Crystal  Symmetry  Case  Method  Remark  Result
K3Cd2SbO6  C2/m  tungsten atom occupying an antimony lattice site (W(Sb)), growth conditions giving the lowest defect formation energy  r2SCAN with HSE06 band edges  further charges may be stable  defect formation energy at the valence band maximum (q = +1) -1.38 eV; defect formation energy at the valence band maximum (q = 0) 1.59 eV
LaCo2Zn  R-3m  -  r2SCAN + spin-orbit coupling  -  magnetocrystalline anisotropy K -0.23 MJ/m³; magnetic anisotropy energy (MAE) -0.054 meV per magnetic atom
Hf2Ni3AuAl2  P3m1  197Au Mössbauer spectroscopy  r2SCAN  -  Au Mössbauer ΔEQ -1.39 mm/s; Vzz(Au) -13.1 ×10²¹ V/m²; EFG asymmetry parameter η at the Au site 0.00
P63/mmc Hf(0001) on F-43m InAs(111)A  -  -  r2SCAN+rVV10  -  interface dipole barrier 0.18 eV
Lu3B5O12  Pmna  germanium atom occupying a boron lattice site (Ge(B)), 4h site at (0, 0.46, 0.15), under the most favorable growth conditions for the defect  r2SCAN with HSE06 band edges  further charges may be stable  defect formation energy at the valence band maximum (q = +1) -2.46 eV
La4N2S3  C2/m  -  r2SCAN+rVV10 and r2SCAN  -  polaron-renormalized hole effective mass 3.0 m0
BaAu2Al2  I4/mmm  -  r2SCAN  -  Vzz(Au) 11.4 ×10²¹ V/m²; EFG asymmetry parameter η at the Au site 0.00
Li8PbO6  R-3  interstitial lead (Pb(i)), growth conditions giving the lowest defect formation energy  r2SCAN with HSE06 band edges  -  formation energy with the Fermi level at midgap 3.08 eV
TaPt3  P63/mmc  -  r2SCAN  -  Vzz(Pt) 8.81 ×10²¹ V/m²; EFG asymmetry parameter η at the Pt site 0.35
Ba2RhIr3O12  C2  -  r2SCAN  -  absolute local spin moment on Rh including SOC 0.24 Bohr magnetons; net spin moment with SOC 0.40 μB per formula unit
Rb2AuAs  Cmcm  -  r2SCAN+rVV10  -  Au quadrupolar coupling magnitude 687 MHz; max. NQR freq. (Au) 344 MHz
BaMo6S8  R-3  -  r2SCAN  -  paramagnetic Curie–Weiss temperature 41 K